Calculated properties

SiCO4 in C2221, No. 20, at 10 GPa by PBE -> mean electron effective mass 0.65 electron masses
KYHf2O6 in Fm-3m, No. 225, on the lattice of KLaHf2O6 by PBE -> mean electron effective mass 0.55 electron masses